compound; symmetry; system; functional; remark; result
Mo(100) surface carrying 7.6 adsorbed hydrogen atoms per nm², with no termination before adsorption; -; simulation cell with a 0.79 nm² cross-section parallel to the surface; r²SCAN+rVV10; "r2SCAN+rVV10's magnetism here may be an artefact; this method missed its lab check on level shifts"; "electron work function 4.74 eV; modification-induced work function change, ΔΦ 0.59 eV"
TaC; Fm-3m, No. 225; freestanding [100]-oriented nanowire, 0.44 nm in diameter,, 6-atom Ta3C3 repeat unit; PBEsol on rescaled r²SCAN geometries; this method missed its lab check on elements' work functions; Φ 3.92 eV
rearranged form of bare C54-TiSi2(001), after adsorbing 3.8 O per nm²; -; simulation cell with a 1.57 nm² cross-section parallel to the surface; rev-vdW-DF2//r²SCAN+rVV10; a rebuilt layer, which a real surface needn't reach; "electron work function 4.64 eV; modification-induced work function change, ΔΦ 0.06 eV"
initially bare Ag(111), after adsorbing 13.9 F per nm²; -; 0.86 nm² cell; r²SCAN+rVV10; "a rebuilt layer, which a real surface needn't reach; this method missed its lab check on level shifts"; "electron work function 5.57 eV; modification-induced work function change, ΔΦ 1.07 eV"
TiAl3; I4/mmm, No. 139; freestanding [110]-oriented nanowire, 1.33 nm in diameter,, D0₂₂ phase, 48 atoms per 1D unit cell, Al36Ti12; PBEsol on rescaled r²SCAN geometries; this method missed its lab check on elements' work functions; Φ 4.08 eV
HfN; Fm-3m, No. 225; substrate-free layer, 0.39 nm thick, parallel to the (111) plane, 3-atomic-layer slab with two Hf-terminated surfaces; RPBE on rescaled r²SCAN geometries; this method missed its lab check on elements' work functions; Φ 4.48 eV
Re; P63/mmc, No. 194; substrate-free layer, 2.95 nm thick, parallel to the (10-11) plane, 28 atomic layers thick, outermost Re layer on each side 0.35 Å from the subsurface layer before relaxation; PBEsol on rescaled r²SCAN geometries; this method missed its lab check on elements' work functions; Φ 5.06 eV
Ir; Fm-3m, No. 225; substrate-free layer, 5.12 nm thick, parallel to the (111) plane, 23-atomic-layer-thick film; PBEsol on rescaled r²SCAN geometries; this method missed its lab check on elements' work functions; Φ 5.62 eV
Au(100) surface carrying 11.9 adsorbed iodine atoms per nm², with no termination before adsorption; -; simulation cell with a 1.34 nm² cross-section parallel to the surface; r²SCAN+rVV10; "a lower structure may exist; a rebuilt layer, which a real surface needn't reach; this method missed its lab check on level shifts"; "electron work function 5.54 eV; modification-induced work function change, ΔΦ 0.41 eV"
OsSi; Pm-3m, No. 221; freestanding [111]-oriented nanowire, 0.56 nm in diameter,, 10-atom Os5Si5 repeat unit; DFT-r2SCAN; "this method missed its lab check on elements' work functions; partly reconstructed from the ideal cut; magnetic here, unlike the bulk, perhaps spuriously"; Φ 4.85 eV
Ru2Si; Pnma, No. 62; freestanding [100]-oriented nanowire, 0.87 nm in diameter,, 24-atom Ru16Si8 repeat unit; RPBE on rescaled r²SCAN geometries; "this method missed its lab check on elements' work functions; partly reconstructed from the ideal cut"; Φ 4.45 eV
Rh(100) surface carrying 0.9 adsorbed hydrogen atoms per nm², with no termination before adsorption; -; simulation cell with a 1.15 nm² cross-section parallel to the surface; RPBE//r²SCAN+rVV10; r2SCAN+rVV10 missed its lab check on level shifts; "electron work function 4.96 eV; modification-induced work function change, ΔΦ 0.04 eV"
MoP; P-6m2, No. 187; substrate-free layer, 0.84 nm thick, parallel to the (10-10) plane, 6 atomic layers thick, inequivalent surfaces, P-terminated top covered by an ordered oxygen overlayer at 9.7 atoms nm⁻²; RPBE on rescaled r²SCAN geometries; this method missed its lab check on elements' work functions; WF (avg. of top and bottom faces) 5.37 eV
Mo3Si; Pm-3n, No. 223; freestanding [110]-oriented nanowire, 0.64 nm in diameter,, 15-atom Mo11Si4 repeat unit; RPBE on rescaled r²SCAN geometries; this method missed its lab check on elements' work functions; Φ 3.59 eV
TiN; Fm-3m, No. 225; freestanding [100]-oriented nanowire, 1.6 nm in diameter,, 90-atom Ti45N45 repeat unit; DFT-r2SCAN; this method missed its lab check on elements' work functions; Φ 2.73 eV
Al3Os2; I4/mmm, No. 139; freestanding [110]-oriented nanowire, 0.77 nm in diameter,, 15-atom Al9Os6 repeat unit; RPBE on rescaled r²SCAN geometries; this method missed its lab check on elements' work functions; Φ 4.31 eV
HfAl3; I4/mmm, No. 139; freestanding [001]-oriented nanowire, 0.63 nm in diameter,, D0₂₂ phase, 16 atoms per 1D unit cell, Al12Hf4; DFT-r2SCAN; "this method missed its lab check on elements' work functions; partly reconstructed from the ideal cut; magnetic here, unlike the bulk, perhaps spuriously; counted from a Fermi level inside its gap"; Φ 4.05 eV
NbAs; I41md; free-standing 4.12 nm thick (001) film, 28 atomic layers, unlike faces with the top one Nb-terminated; PBEsol on rescaled r²SCAN geometries; this method missed its lab check on elements' work functions; WF (avg. of top and bottom faces) 4.46 eV
PtAl; P213; free-standing 1.22 nm thick (100) film, 10 atomic layers, both faces Al/Pt-terminated and cut 0.92 Å above the next Al/Pt layer, with 4.2 Cl atoms/nm² adsorbed in an ordered layer on the top face; DFT-r2SCAN; this method missed its lab check on elements' work functions; WF (avg. of top and bottom faces) 5.17 eV
Cl/Ni2Al3(10-11) adlayer system with atomic Cl on the Al termination; -; 1.21 nm² of surface per periodic cell; rev-vdW-DF2; the surface itself rearranges; "φ (coverage 11.6 nm⁻²) 5.26 eV; Bader net charge per adsorbed species (mean) at 11.6/nm² -0.83 e"
Co(0001) surface carrying 28.5 adsorbed hydrogen atoms per nm², with no termination before adsorption; -; simulation cell with a 0.63 nm² cross-section parallel to the surface; r²SCAN+rVV10; "a lower structure may exist; this method missed its lab check on level shifts"; "electron work function 4.89 eV; modification-induced work function change, ΔΦ -0.18 eV"
Pd2Al3; P-3m1; free-standing 1.2 nm diameter [2-1-10] nanowire, 30 atoms per repeat, as Al18Pd12; DFT-r2SCAN; this method missed its lab check on elements' work functions; Φ 4.34 eV
Ta2N; P-3m1, No. 164; freestanding [2-1-10]-oriented nanowire, 1.15 nm in diameter,, 24-atom Ta16N8 repeat unit; RPBE on rescaled r²SCAN geometries; this method missed its lab check on elements' work functions; Φ 4.11 eV
initially bare NbN(100), after adsorbing 7.7 H per nm²; -; 0.78 nm² cell; rev-vdW-DF2//r²SCAN+rVV10; a rebuilt layer, which a real surface needn't reach; "electron work function 3.31 eV; modification-induced work function change, ΔΦ -0.25 eV"
Nb(110) surface carrying 1.1 adsorbed bromine atoms per nm², with no termination before adsorption; -; simulation cell with a 0.92 nm² cross-section parallel to the surface; r²SCAN+rVV10; this method missed its lab check on level shifts; "electron work function 4.52 eV; modification-induced work function change, ΔΦ -0.17 eV"
Ni2Si; Pnma; free-standing 1.23 nm thick (100) film, 30 atomic layers, both faces Ni-terminated and cut 0.63 Å above the next Ni layer; PBEsol on rescaled r²SCAN geometries; this method missed its lab check on elements' work functions; Φ 4.85 eV
Al2Pt; Fm-3m, No. 225; substrate-free layer, 0.79 nm thick, parallel to the (100) plane, 5-atomic-layer slab with two Al-terminated surfaces; DFT-r2SCAN; this method missed its lab check on elements' work functions; Φ 3.81 eV
adlayer of ZrCp on Al-terminated D023-ZrAl3(110); -; 2.45 nm² of surface per periodic cell; rev-vdW-DF2; -; "φ (coverage 0.4 nm⁻²) 4.15 eV; Bader net charge per adsorbed species (mean) at 0.4/nm² 0.65 e; φ (coverage 0.8 nm⁻²) 4.11 eV; Bader net charge per adsorbed species (mean) at 0.8/nm² 0.64 e; φ (coverage 1.6 nm⁻²) 4.08 eV; Bader net charge per adsorbed species (mean) at 1.6/nm² 0.63 e"
adlayer of iPr-dad on Ni/Si-terminated NiSi(010) (axes b < a < c); -; 1.73 nm² cell, iPr-dad: 1,4-diisopropyl-1,4-diazabutadiene; rev-vdW-DF2; -; "φ (coverage 1.2 nm⁻²) 3.65 eV; Bader net charge per adsorbed species (mean) at 1.2/nm² -1.89 e; φ (coverage 1.7 nm⁻²) 3.43 eV; Bader net charge per adsorbed species (mean) at 1.7/nm² -2.01 e; φ (coverage 2.3 nm⁻²) 3.35 eV; Bader net charge per adsorbed species (mean) at 2.3/nm² -1.70 e"
PtSi; Pnma, No. 62; substrate-free layer, 1.45 nm thick, parallel to the (010) plane, 8-atomic-layer-thick film; DFT-r2SCAN; this method missed its lab check on elements' work functions; Φ 4.96 eV
initially unpassivated ZrN(100) with sulfur adsorbed to an areal density of 9.5 atoms/nm²; -; simulation cell with a 0.84 nm² cross-section parallel to the surface; rev-vdW-DF2//r²SCAN+rVV10; "a rebuilt layer, which a real surface needn't reach; the slab may be too thin"; "electron work function 6.35 eV; modification-induced work function change, ΔΦ 3.63 eV"